Calculated properties

* amorphous form of InGaZnO4, In atom (neighbours O at 2.05, 2.14, 2.15 and 2.44 Å; H at 1.81 Å; nearest metal Zn at 3.11 Å; 1.81 Å from the defect) at an O vacancy holding one H (charge 0; as H on metal; the missing O was bonded to 2 In and 1 Zn; nearest metals In at 1.9 Å, In at 2.2 Å, Zn at 2.4 Å, Ga at 3.4 Å and Ga at 3.6 Å): HSE06 on r2SCAN geometries (remark: a learned potential made the glass; it may ionize in a larger cell; this form is never the stable one in HSE06) integrated s spin density within the atom's PAW sphere 0.051 electrons, np↑ − np↓ within the atomic PAW sphere 0.036 electrons, d spin density integrated over the atom's PAW sphere 0.003 electrons